DFT results

Q: What does HISS give for a ruthenium dopant on a gallium site in wurtzite gallium mononitride (net spin moment: 0 μB for charge +1, 1 μB for charge 0) (remark: such barriers missed their lab check, and real ones can be far lower)?
A: The Marcus capture barrier (electron capture at charge +1) is 0.18 eV, the classical capture barrier from the configuration-coordinate curves (hole capture at charge 0) is 1.32 eV and the Marcus capture barrier (hole capture at charge 0) is 1.13 eV.

Task: estimate the HISS result for a vanadium dopant on a hafnium site in monoclinic hafnium(IV) oxide (P2_1/c, no. 14) (net spin moment: 1 μB for charge 0, 2 μB for charge -1) (remark: such barriers missed their lab check, and real ones can be far lower).
Answer: Marcus capture barrier (electron capture at charge 0) 1.52 eV

Q: What does r²SCAN give for a vacancy of N in β-Si3N4 (P63/m) (on the N site with 3 Si neighbours at a mean 1.73 Å, net spin 1 μB at charge +2 and 0 μB at charge +1) (remark: one charge is never the lowest (negative U); one charge would lose its carrier to a band; from an extrapolated curve; such barriers missed their lab check, and real ones can be far lower)?
A: The Marcus capture barrier (hole capture at charge +1) is 0.63 eV.

Q: What does HSE06 give for an iridium interstitial in diamond cubic elemental silicon (Fd-3m, no. 227) (net spin moment: 0 μB for charge +1, 1 μB for charge 0) (remark: the spin is unsure; such barriers missed their lab check, and real ones can be far lower)?
A: The Marcus capture barrier (electron capture at charge +1) is 1.16 eV and the Marcus capture barrier (hole capture at charge 0) is 0.08 eV.

Q: What does r²SCAN give for a tungsten dopant on a gallium site in monoclinic gallium sesquioxide (6-fold O-coordinated Ga site, mean distance 2.00 Å, total magnetic moment 0 μB for q = +3 and 1 μB for q = +2) (remark: such barriers missed their lab check, and real ones can be far lower)?
A: The Marcus capture barrier (electron capture at charge +3) is 0.14 eV.

Q: What does HISS give for a ruthenium dopant on a zirconium site in monoclinic zirconium(IV) oxide (net spin moment: 0 μB for charge -2, 1 μB for charge -3) (remark: a lower electronic state was found; one charge is never the lowest (negative U); one vibration describes it poorly; from an extrapolated curve; such barriers missed their lab check, and real ones can be far lower)?
A: The Marcus capture barrier (electron capture at charge -2) is 0.48 eV.

Q: What does HSE06 give for a vacancy of Al in alpha-Al2O3 (R-3c) (net spin 2 μB at charge -1 and 1 μB at charge -2, in a metastable form at charge -1) (remark: the carrier changes its orbital on the way; such barriers missed their lab check, and real ones can be far lower)?
A: The Marcus capture barrier (hole capture at charge -2) is 0.04 eV.

Task: estimate the HSE06 result for nickel on a lattice site in diamond-cubic germanium (Fd-3m, no. 227) (net spin moment: 2 μB for charge 0, 1 μB for charge -1) (remark: the spin is unsure; the carrier changes its orbital on the way; from an extrapolated curve; such barriers missed their lab check, and real ones can be far lower).
Answer: Marcus capture barrier (electron capture at charge 0) 0.53 eV, classical capture barrier from the configuration-coordinate curves (hole capture at charge -1) 0.00 eV and Marcus capture barrier (hole capture at charge -1) 0.00 eV

Q: What does DD-r2SCAN give for interstitial Au in 4H-SiC (P63mc) (net spin 0 μB at charge +1 and 1 μB at charge 0, in a metastable form at charge +1) (remark: one charge is never the lowest (negative U); such barriers missed their lab check, and real ones can be far lower)?
A: The Marcus capture barrier (electron capture at charge +1) is 0.17 eV, the classical capture barrier from the configuration-coordinate curves (hole capture at charge 0) is 1.85 eV and the Marcus capture barrier (hole capture at charge 0) is 0.58 eV.

Task: estimate the HSE06 result for a platinum dopant on a hafnium site in ordered Hf0.5Zr0.5O2 (Pc, no. 7) (net spin moment: 1 μB for charge -5, 0 μB for charge -6) (remark: it has rearranged away from the named sites; one charge is never the lowest (negative U); an unsure charge correction; the host also self-traps holes; such barriers missed their lab check, and real ones can be far lower).
Answer: Marcus capture barrier (hole capture at charge -6) 2.41 eV

Q: What does r²SCAN give for a carbon dopant on a silicon site in alpha-quartz silicon(IV) oxide (P3_221, no. 154) (net spin moment: 1 μB for charge +1, 0 μB for charge 0) (remark: one vibration describes it poorly; from an extrapolated curve; such barriers missed their lab check, and real ones can be far lower)?
A: The Marcus capture barrier (electron capture at charge +1) is 2.21 eV, the classical capture barrier from the configuration-coordinate curves (hole capture at charge 0) is 0.77 eV and the Marcus capture barrier (hole capture at charge 0) is 0.50 eV.

Q: What does DD-r2SCAN give for interstitial B in zinc-blende SiGe (F-43m) (an ordered alloy, net spin 1 μB at charge 0 and 0 μB at charge -1, in a metastable form at charge -1) (remark: one charge is never the lowest (negative U); a lower electronic state was found; other motions may carry the capture; such barriers missed their lab check, and real ones can be far lower)?
A: The Marcus capture barrier (hole capture at charge -1) is 0.43 eV.